Simulation summary

H-decorated O vacancy near the interface of amorphous Al2O3 on amorphous SiO2, a-Al2O3 side of interface 1, d = 2.6 Å; HISS (remark: one site in one model; shallow levels aren't counted; the passivant doesn't stay bonded at the defect; includes a wider rearrangement of the stack; its depth differs with its charge); stable charge with the Fermi level at the VBM of amorphous Al2O3 3 e; stable charge with the Fermi level at the CBM of amorphous Al2O3 -1 e